First-principles data

[transition-state theory on optB88-vdW//r²SCAN+rVV10 (no better than guessing on published processes)] bare Cu(111) as against amorphous SiO2 with 4.1 × 10¹⁴ OH/cm², initial uptake of (cyclopentadienyl)tris(dimethylamido)hafnium after the inhibitor 1,3-dimethylimidazol-2-ylidene (100 Pa; a layer with a one-molecule gap in each cell wherever it stays, which leaves SiO2 with none), precursor gas at 10 Pa (remark: r2SCAN+rVV10 missed its lab check on sticking probabilities; first steps on ideal surfaces, not a film's selectivity; one patch of a glass that a learned potential made; the slab has a lower form; this approach missed its lab check on selectivity; uptake on Cu(111) is rough; uptake on SiO2 may be too high): log10 of the uptake selectivity for Cu(111) over SiO2 (ratio of rates) at 250 °C = -13.0, log10 of the uptake selectivity for Cu(111) over SiO2 (ratio of rates) at 350 °C = -11.9